Crystal & Symmetry & Theory & Conduction-band density-of-states effective mass [m_0] & Effective density of states in the conduction band at room temperature [cm⁻³] & Splitting between the lowest CB and the next like-spin CB [eV] & Effective hole mass for density of states calculations [m_0] & N$_v$ at room temperature [cm⁻³] & Spacing between the uppermost valence band and the next one of like spin [eV] \\
\hline
ZnCo$_3$P$_4$O$_{14}$ & P2$_1$/c & r2SCAN+U & 25 & 3.2e+21 & 0.40 & 18 & 2e+21 & 0.10 \\